Simulation summary

Q³ α-cristobalite SiO<sub>2</sub>(101) surface (4.9 SiOH nm⁻²), band of the O-H stretch of hydrogen-bonded OH bonded to Si (one mode per cell) at the reacting site after the step O-H* + RuCp2 → O-Ru(C5H5)* + CpH, A<sub>cell</sub> = 1.6 nm² by r2SCAN+rVV10 (remark: such values missed their lab check in r2SCAN+rVV10; the product may have lower forms; rough for a hydrogen-bonded group) → anharmonic frequency (Morse estimate) 3308 cm⁻¹
β-Si<sub>3</sub>N<sub>4</sub>(0001) (NH<sub>2</sub>: 6.0 nm⁻², NH: 6.0 nm⁻²), band of the less bonded N-H stretch of hydrogen-bonded NH2 bonded to Si (one mode per cell) at the reacting site after the step N-H* + Hf(NMe2)4 → N-Hf(NMe2)3* + HNMe2, A<sub>cell</sub> = 1.5 nm² by r2SCAN+rVV10 (remark: such values missed their lab check in r2SCAN+rVV10; the product may have lower forms; rough for a hydrogen-bonded group) → anharmonic frequency (Morse estimate) 3413 cm⁻¹